A surface O atom (bonded to 3 Al; accepting an H bond from O; 2.9 Å below the adsorbate-free surface's top heavy atom) beside intact adsorbed TiBr4 on amorphous Al2O3 with 7.2 OH groups/nm² (adsorbate coverage of 0.90 per nm²) was studied in PBEsol ΔSCF on r²SCAN+rVV10 geometries (remark: its lab check passed, but had no case like this; one small patch, and a learned potential made the glass; the surface is metastable, as it has a lower form; partly dissociated, with a bond stretched by over 18%; a bond of the surface opens), where its oxygen 1s ionisation energy referred to the adsorbate-free surface's vacuum level after calibration against a single measured line equals 536.11 eV and its O 1s BE shift from the substrate signal equals 0.07 eV.

An O atom (neighbours Ga at 1.89 Å (which has 4 O), Zn at 1.93 Å (4 O), In at 2.02 Å (4 O); 3.0 Å from the defect) at an O vacancy holding one H (charge 0; as H on metal; the missing O was bonded to 2 In, 1 Ga and 1 Zn; nearest metals In at 1.9 Å, In at 2.1 Å, Zn at 2.2 Å, Ga at 3.3 Å and Ga at 3.4 Å) in amorphous InGaZnO4 was studied in HSE06 on r²SCAN geometries (remark: a learned potential made the glass; it may ionize in a larger cell; this form is never the stable one in HSE06), where its integrated s spin density within the atom's PAW sphere equals 0.005 electrons and its atomic p spin population (PAW sphere) equals 0.051 electrons.